Computed values

DFT (r2SCAN) run on Co2HfGe (Fm-3m) finished: net magnetic moment μ = 0.5 Bohr magnetons per atom
rev-vdW-DF2 run on MoS2 (P4_2/nmc) finished: net magnetic moment μ = 0.0 Bohr magnetons per atom
r2SCAN+rVV10 run on HfMo2O6 (P2_1/c) finished: density = 7.61 g/cc, E_hull (compound itself excluded from the hull) = 20 meV per atom, cohesive energy of the solid = 6.68 eV/atom, total DOS at the Fermi energy = 0.10 per eV per atom
r2SCAN+rVV10 run on CsTl2Fe3O6 (P2_1) finished: maximum local magnetic moment = 3.51 μB, saturation magnetisation μ_0M_s = 0.00 T, energy by which FM order is favored over the best competing order = -417 meV per magnetic atom